DFT results

Y2RhNi (P4/mmm) was studied in DFT-PBEsol, where its formation energy from the elements equals -0.58 eV atom⁻¹. B5N3As2 (Imm2) was studied in PET-MAD-S 1.6 (machine-learned potential), where its formation energy from the elements equals -0.27 eV atom⁻¹. Within SevenNet-l3i5+D3(BJ) (machine-learned potential), K2In2As2O (C2/m) is found to have a formation energy from the elements of -0.73 eV atom⁻¹. Within DFT-HSE06, Mg2Cd2Se3S (Imm2) is found to have a formation energy from the elements of -1.01 eV atom⁻¹. Be2TeO (Cm) was studied in DFT (LDA), where its formation energy from the elements equals -1.36 eV atom⁻¹. Within DFT-HSE06, TiTaNb2C2 (P3m1) (remark: doubtful: it includes the strain energy of another functional's geometry) is found to have a formation energy from the elements of -0.70 eV atom⁻¹. Rb4PdPtH4 (Cmmm) was studied in DFT-r2SCAN, where its formation energy from the elements equals -0.33 eV atom⁻¹. Ca3NiAl3Si2 (P-62m) was studied in SCAN, where its formation energy from the elements equals -0.48 eV atom⁻¹. CsYTe2 (R3m) was studied in SCAN, where its formation energy from the elements equals -1.60 eV atom⁻¹. Mo2PtNi (Pmmm) was studied in DFT-PBEsol, where its formation energy from the elements equals -0.17 eV atom⁻¹. Hf3TaC4 (I4/mmm) was studied in BEEF-vdW, where its formation energy from the elements equals -0.94 eV atom⁻¹. RbNaLi2Te2 (P4mm) was studied in DFT-PBEsol, where its formation energy from the elements equals -0.99 eV atom⁻¹.